First-principles data

BaTa2O6 (No. 162), biaxial ε∥ = +0.8%, (0001) plane
functional: DFT-r2SCAN
energy relative to the unstrained cell: 1.678 meV/atom
mean in-plane stress, positive in tension: 2.324 GPa

wurtzite InSb, applied [1-100]–[0001] shear of +5.4%
functional: DFT-PBEsol
energy relative to the unstrained cell: 5.071 meV/atom
shear stress: 0.877 GPa

PbSiO3 (No. 221), biaxial ε∥ = -4.5%, (001) plane
functional: DFT-r2SCAN
energy relative to the unstrained cell: 41.61 meV/atom
mean in-plane stress, positive in tension: -15.73 GPa

wurtzite AlAs (No. 186), under uniaxial strain of -2.4% in the [0001] direction
functional: DFT-r2SCAN
energy relative to the unstrained cell: 6.274 meV/atom
uniaxial stress, positive in tension: -3.654 GPa

AlScN2 (No. 12), under biaxial strain of +3% in the (100) plane, other dimensions fixed
functional: DFT-PBEsol
energy relative to the unstrained cell: 29.80 meV/atom
mean in-plane stress, positive in tension: 15.11 GPa

Co3NiSi8 (No. 221), biaxial ε∥ = +3%, (110) plane
functional: GFN1-xTB (tight binding)
energy relative to the unstrained cell: 11.55 meV/atom
mean in-plane stress, positive in tension: 4.057 GPa

AlBP2 (No. 31), +2.4% axial strain along [001] at fixed cross-section
functional: MACE-MPA-0 (machine-learned potential)
energy relative to the unstrained cell: 4.078 meV/atom
uniaxial stress, positive in tension: 3.416 GPa

GeSi9C2 (No. 25), under uniaxial strain of +0.8% in the [100] direction
functional: HSEsol
energy relative to the unstrained cell: 0.667 meV/atom
uniaxial stress, positive in tension: 1.573 GPa

HfS3 (P21/m), +3.6% shear strain between [100] and [010]
functional: r²SCAN+D3(BJ)
energy relative to the unstrained cell: 3.113 meV/atom
shear stress: 1.359 GPa

BeCdZn2S4 (No. 160), biaxial ε∥ = +1.5%, (0001) plane
functional: MACE-MPA-0 (machine-learned potential)
energy relative to the unstrained cell: 3.566 meV/atom
mean in-plane stress, positive in tension: 1.854 GPa

ScAl5N6 (No. 115), under biaxial strain of +1.6% in the (110) plane, other dimensions fixed
functional: MS1
energy relative to the unstrained cell: 6.711 meV/atom
mean in-plane stress, positive in tension: 6.383 GPa

AgAlSe2 (P-4m2), +2.4% biaxial strain in the (001) plane, other dimensions held
functional: PBEsol+D3(BJ)
energy relative to the unstrained cell: 10.50 meV/atom
mean in-plane stress, positive in tension: 3.001 GPa

CdMg4S4Se (No. 119), biaxial ε∥ = -4.5%, (110) plane
functional: optB86b-vdW
energy relative to the unstrained cell: 16.85 meV/atom
mean in-plane stress, positive in tension: -2.605 GPa

Zr2PbGeS6Se2 (Cm), +1% biaxial strain in the (100) plane
functional: r²SCAN+D3(BJ)
energy relative to the unstrained cell: 1.231 meV/atom
mean in-plane stress, positive in tension: 0.837 GPa

In2Al2NP3 (No. 25), under uniaxial strain of +1.5% in the [010] direction
functional: DFT-r2SCAN
energy relative to the unstrained cell: 1.876 meV/atom
uniaxial stress, positive in tension: 1.990 GPa

ZnMoO4 (P21/c), -1.5% biaxial strain in the (001) plane
functional: PET-OMAD-S (machine-learned potential)
energy relative to the unstrained cell: 0.594 meV/atom
mean in-plane stress, positive in tension: -0.244 GPa

Zn7Se4S2Te (No. 8), applied [001]–[010] shear of +1.8%
functional: Stillinger-Weber (force field)
energy relative to the unstrained cell: 0.893 meV/atom
shear stress: 0.701 GPa

HfS (No. 109), biaxial ε∥ = -2%, (001) plane
functional: DFT-PBEsol
energy relative to the unstrained cell: 14.29 meV/atom
mean in-plane stress, positive in tension: -7.041 GPa

SnTe (No. 166), biaxial ε∥ = -0.75%, (0001) plane
functional: r²SCAN+rVV10
energy relative to the unstrained cell: 0.928 meV/atom
mean in-plane stress, positive in tension: -0.600 GPa

stannite Cu2HgSiTe4 (No. 121), under uniaxial strain of +0.8% in the [100] direction
functional: PET-OMat-S (machine-learned potential)
energy relative to the unstrained cell: 0.215 meV/atom
uniaxial stress, positive in tension: 0.288 GPa

YPd (No. 63), under uniaxial strain of +1.2% in the [010] direction
functional: MEAM (force field)
energy relative to the unstrained cell: 1.806 meV/atom
uniaxial stress, positive in tension: 2.183 GPa

CaMg2Sb2 (No. 164), biaxial ε∥ = +2%, (0001) plane
functional: PET-OMat-S (machine-learned potential)
energy relative to the unstrained cell: 6.318 meV/atom
mean in-plane stress, positive in tension: 1.693 GPa

NiSiO3 (No. 148), under uniaxial strain of -0.75% in the [0001] direction
functional: rigid-ion Morse (force field)
energy relative to the unstrained cell: 0.566 meV/atom
uniaxial stress, positive in tension: -2.652 GPa

CsK3AuCl3 (Pm-3m), -3% biaxial strain in the (111) plane
functional: DFT-PBEsol
energy relative to the unstrained cell: 4.022 meV/atom
mean in-plane stress, positive in tension: -0.621 GPa